We ran DD-PBE0 on HSE06 geometries on a N_Ga center in gallium nitride (GaN) (charge +1, spin 1/2, about C3v symmetry, nucleus: Ga with 4 N at 1.91 to 2.04 Å, 2.91 Å from the atom with the most spin, mean of 3 alike) and found that its ⁶⁹Ga nuclear quadrupole coupling eQV_zz/h is 27.8 MHz and its net spin within the atom's Voronoi cell is 0.016 electrons.

We ran hybrid DFT (HSE06) on C on O's site next to a vacancy of O in beta-Ga2O3 (C2/m) (charge +1, spin 1/2, on the O site with 3 Ga at a mean 1.91 Å and the O site with 4 Ga at a mean 2.01 Å, about Cs symmetry, nucleus: Ga with 4 O at 1.88 to 2.17 Å and 1 C at 1.91 Å, 1.91 Å from the atom with the most spin, mean of 2 alike) (remark: this charge is never the stable one) and found that its ⁶⁹Ga nuclear quadrupole coupling eQV_zz/h is -59.5 MHz, its ηQ is 0.19, its net spin within the atom's Voronoi cell is 0.000 electrons, its l = 0 projected spin population in the atom's PAW sphere is -0.011 electrons, its p-orbital spin population in the atom's PAW sphere is -0.004 electrons and its d-projected spin magnetization within the atom's PAW sphere is 0.009 electrons.